According to r2SCAN, TiNbPt2 (Cmmm) has a field gradient's asymmetry (Nb) of 0.82.